Crystal & Symmetry & Case & Functional & Result & expt. \\
\hline
HP1-SiS2 & P21/c & -3.6% uniaxial strain along [001] & vdW-DF-C09 & calculated VBM–CBM gap 2.6 eV & - \\
tin monosulfide & P2$_{1}$/m, no. 11 & +3% biaxial strain in the (010) plane & HSE06 & cell parameter a 4.468 Å; b-axis length 3.960 Å; c 6.178 Å; mass density 4.811 g/cm3; mean nearest-neighbor separation 2.632 Å; d$_{min}$(S–first shell) 2.632 Å & unstrained SnS (orthorhombic, Pnma): density = 5.08 g/cm³ \\
C$_{4}$H$_{6}$N$_{6}$Se$_{3}$ & C2/c, no. 15 & - & PBEsol+D3(BJ) & hole effective mass m$_{h}$* harmonically averaged over directions 1.897 m_e & - \\
ordered Ta$_{0.2}$Nb$_{0.8}$Ru & P2/m, no. 10 & - & PET-OMat-S (machine-learned potential) & VRH shear modulus G 79.46 GPa; isotropic Young's modulus in the Voigt–Reuss–Hill (VRH) scheme 213.7 GPa; Poisson's ratio ν$_{H}$ in the Hill approximation 0.344; speed of sound (longitudinal, polycrystalline) 5.541 km/s; speed of sound (shear waves, polycrystal) 2.699 km/s; Θ$_{D}$ (elastic) 357.5 K & - \\